1. BiTlAg₂Cl₆ (space group R3, rhombohedral), +2% equibiaxial strain in (0001): DFT (PBEsol) energy relative to the unstrained cell 1.852 meV/atom, mean in-plane stress, positive in tension 0.555 GPa
2. Ga₄SrO₇ (space group C2/c, monoclinic), ε_[010] = +1.5%, uniaxial: r2SCAN meta-GGA energy relative to the unstrained cell 1.219 meV/atom, uniaxial stress, positive in tension 1.859 GPa
3. GaInScN₃ (space group P3m1, trigonal), ε_[0001] = +1.5%, uniaxial: DFT (PBEsol) energy relative to the unstrained cell 2.720 meV/atom, uniaxial stress, positive in tension 5.367 GPa
4. cinnabar cadmium telluride (space group P3₁21, trigonal), +1.2% equibiaxial strain in (10-10): DFT (PBEsol) energy relative to the unstrained cell 1.879 meV/atom, mean in-plane stress, positive in tension 0.819 GPa
5. VTlK₂Se₄ (space group I-42m, tetragonal), +2% uniaxial deformation along [001], cell otherwise fixed: PET-OMat-S+D3(BJ) (machine-learned potential) energy relative to the unstrained cell 1.886 meV/atom, uniaxial stress, positive in tension 0.997 GPa
6. ordered Zn₀.₅Hg₀.₅Se (space group Cm, monoclinic), ε_[001] = -1%, uniaxial: r2SCAN meta-GGA energy relative to the unstrained cell 0.435 meV/atom, uniaxial stress, positive in tension -0.536 GPa
7. Zn₅MgTe₆ (space group P3m1, trigonal), +0.8% equibiaxial strain in (10-10): DFT (PBEsol) energy relative to the unstrained cell 0.977 meV/atom, mean in-plane stress, positive in tension 0.677 GPa
8. Bi2GeO5 (space group Cmc21), -0.75% biaxial strain in the (100) plane: DFT (PBEsol) energy relative to the unstrained cell 0.561 meV/atom, mean in-plane stress, positive in tension -0.847 GPa